First-principles data

1. C_i near the SiO2/4H-SiC(11-20) interface, 0.7 Å into the amorphous SiO2 from interface 2, bonded to 1 C + 1 O at charge +2, bonded to 1 C + 1 O + 1 Si at charge -2: hybrid DFT (HSE06) (remark: one site in one model) spin-only total magnetic moment of the supercell, charge state -2 0.00 Bohr magnetons, nearest-neighbour distance of the C atom (C–O), q = -2 1.389 angstrom, IAO-based partial atomic charge on C at total charge -2 -0.37 e